We ran PET-OMat-S (machine-learned potential) on tetragonal Ir3V2 (I4/mmm, #139) and found that its lowest optical phonon at the zone centre (negative if imaginary) is 79.77 cm⁻¹.
We ran DFT-LDA on β-barium hexafluorozirconate (remark: doubtful: it relaxed to a cell whose proportions differ from the given one's by over 8%) and found that its lowest optical phonon at the zone centre (negative if imaginary) is -40.55 cm⁻¹.
When orthorhombic Ga5N2As3 (Imm2, #44) is calculated with DFT (r2SCAN), the lowest optical phonon at the zone centre (negative if imaginary) is 68.49 cm⁻¹.
When rhombohedral HfZnSc2O6 (R3, #146) is calculated with DFT (r2SCAN), the lowest optical phonon at the zone centre (negative if imaginary) is 108.0 cm⁻¹, the mean electronic relative permittivity is 4.357, the long-wavelength refractive index (mean over directions) is 2.087 and the birefringence (extraordinary less ordinary index) is -0.073.
We ran hybrid DFT (HSE06) on tetragonal Ga3SrSi (I4mm, #107) and found that its lowest optical phonon at the zone centre (negative if imaginary) is 87.16 cm⁻¹.
We ran DFT (r2SCAN) on Rb2NaInBr4 (P2/m) and found that its lowest optical phonon at the zone centre (negative if imaginary) is 26.03 cm⁻¹.
We ran r²SCAN+D3(BJ) on SbGaSe2Te (Cm) and found that its lowest optical phonon at the zone centre (negative if imaginary) is 18.97 cm⁻¹.
When monoclinic MgV2O6 (magnesium metavanadate) (C2/m, #12) is calculated with PET-OMat-S (machine-learned potential), the lowest optical phonon at the zone centre (negative if imaginary) is 91.84 cm⁻¹.